Simulation summary

According to GAM, the (110) face of cubic intermetallic Nb2VMo in Fm-3m (11.2 Å film) has a density of electronic states g(E) within roughly 0.2 eV on either side of the Fermi level of 1.261 states/eV per atom.
According to PBEsol, a neutral Al vacancy (site 4 of 5) in Ti3CoAl8 in P2/m (24-atom cell) has a density of electronic states g(E) within roughly 0.4 eV on either side of the Fermi level of 0.601 states/eV per atom.
At the r2SCAN level, cubic SrCaScCuO6 in F-43m shows a calculated VBM–CBM gap of 0.00 eV.
At the HSE06 level, the neutral point defect Li_i in monoclinic RbKAgP (rubidium potassium silver phosphide) in P21/m (32-atom cell, from the pure elements) (remark: doubtful: it includes the strain energy of another functional's geometry) shows a ΔE_f of 1.62 eV.
At the HSE06 level, the neutral point defect V_C in trigonal Zr3AlCN in P-3m1 (36-atom cell, from the pure elements) (remark: doubtful: it includes the strain energy of another functional's geometry) shows a ΔE_f of 2.65 eV.
According to r²SCAN+rVV10, MoWCl6Br2 in Imm2 has an enthalpy of mixing ΔH_mix from the Immm end members WCl3Br and MoCl3Br of -4.638 meV per atom.
At the HSE06 level, the neutral point defect V_F (3-fold site) in tetragonal CsMnF4 (cesium manganese fluoride) in P4/n (24-atom cell, from the pure elements) shows a ΔE_f of 3.12 eV.
At the PBEsol level, the (001) face of monoclinic Na5GaGe2 (sodium gallium germanide) in P21/m (8.1 Å film) shows an electron affinity (EA) of 2.46 eV.
According to PBEsol, the neutral point defect V_O (site 4 of 5) in orthorhombic MgSn2O5 (magnesium tin oxide) in Cmc21 (32-atom cell, from the pure elements) has a ΔE_f of 3.80 eV.
According to MS0, orthorhombic intermetallic Rh3CoRu3Ti in Pmm2 (remark: doubtful: it includes the strain energy of another functional's geometry) has an enthalpy of mixing ΔH_mix from the Pmm2 end members Rh3Co4Ti and Rh3Ru4Ti of 39.77 meV per atom.
At the HSE06 level, tetragonal intermetallic Pt2Ag3 in P42/m shows a calculated VBM–CBM gap of 0.00 eV.
At the HSE06 level, the point defect Cr_Pd in rhombohedral PdPbF6 (palladium lead fluoride) in R-3m (1 in 4) (remark: doubtful) shows a calculated maximum bandgap in the neighbourhood of the Fermi energy of 2.963 eV.
At the LDA level, hexagonal Mn3GeSn2 in P6/mmm shows a density of electronic states g(E) within roughly 0.4 eV on either side of the Fermi level of 0.875 states/eV per atom, a spin polarization around the Fermi energy of 4.33 % and a largest atomic spin magnetic moment of 2.256 μB.
According to r2SCAN, a neutral Pt vacancy (next to 10 Cu and 2 Pt) in Pt3Cu7 in P-1 (30-atom cell) has a density of electronic states g(E) within roughly 0.4 eV on either side of the Fermi level of 0.418 states/eV per atom.
At the HSE06 level, the (100) face of orthorhombic Hf2IrSi2 (hafnium iridium silicide) in Immm (3.8 Å film) shows an E_vac − E_F of 4.30 eV.
At the PBEsol level, trigonal intermetallic SrCaNi3 in P3m1 shows an average volume per atom of 22.9 A^3/atom.